We ran rev-vdW-DF2 on NO adsorbed on (110)-oriented Mo precovered with ethylbenzene at 1.7 × 10¹⁴ molecules/cm² (1.75 nm² cell, PhEt: ethylbenzene) (remark: the search may have missed a lower arrangement of the layer) and found that its minimum bond length from adsorbed-species nitrogen to surface molybdenum is 1.99 angstrom, its minimum bond length from adsorbed-species oxygen to surface molybdenum is 2.07 angstrom and its nitrogen–oxygen bond length in the adsorbate is 1.47 angstrom.